- monoclinic zirconia, (N$_\text{O}$ + N$_\text{O}$) complex, charge -1, spin 1/2, on the O site with 4 Zr at a mean 2.21 Å and the O site with 4 Zr at a mean 2.21 Å, about Ci symmetry, nucleus: Zr with 6 O at 2.07 to 2.27 Å and 1 N at 2.27 Å, 2.27 Å from the atom with the most spin, mean of 2 alike: DD-PBE0 on HSE06 geometries (remark: this charge is never the stable one; the isotropic part is numerically unsure by about 3 MHz; the isotropic part lacks core polarization) isotropic ⁹¹Zr hyperfine coupling a -12.6 MHz
- HfZrO4 in Pc, Al on Zr's site next to N on O's site, polar orthorhombic phase, Hf and Zr in alternate (001) planes, charge +1, spin 1/2, on the O site with 1 Hf and 2 Zr at a mean 2.11 Å, about C1 symmetry, nucleus: Zr with 7 O at 2.09 to 2.31 Å, 3.13 Å from the atom with the most spin: HSE (remark: the isotropic part is numerically unsure by about 3 MHz; the isotropic part lacks core polarization) isotropic ⁹¹Zr hyperfine coupling a -16.6 MHz
- ZrSiO4 in I41/amd, F on O's site next to N on O's site, charge -1, spin 1/2, about Cs symmetry, nucleus: Zr with 7 O at 2.15 to 2.32 Å and 1 F at 2.26 Å, with the most spin: HSE (remark: hardly checked against measurements for such a metal; this charge is never the stable one; much of the isotropic part may be the PAW potential's error; the isotropic part is numerically unsure by about 3 MHz; the orbital term is left out, and may be large; the isotropic part lacks core polarization) isotropic ⁹¹Zr hyperfine coupling a 171 MHz
- wurtzite AlN in P63mc, Zr on Al's site next to a vacancy of Al, charge 0, spin 1, about Cs symmetry, nucleus: Zr with 5 N at 1.95 to 2.57 Å, part of the defect, 4.27 Å from the atom with the most spin: HSE (remark: the isotropic part is numerically unsure by about 3 MHz; the isotropic part lacks core polarization) isotropic ⁹¹Zr hyperfine coupling a 0.67 MHz